Formula; Case; Functional; Remark; Mean initial-state O 1s binding-energy shift (relative to the same atoms without the defect) [eV]
amorphous InGaZnO₄ quenched at 270 K/ps; "12 O atoms (those within 4 Å of the defect) at an O vacancy (charge +2; the missing O was bonded to 2 In and 1 Zn; nearest metals Zn at 2.0 Å, In at 2.0 Å, In at 2.6 Å, Ga at 3.1 Å and Ga at 3.2 Å)"; DFT (r2SCAN); "not checked against measurements; a learned potential made the glass; without the cell's charged background, about 0.2 eV higher per unit of positive charge"; 0.25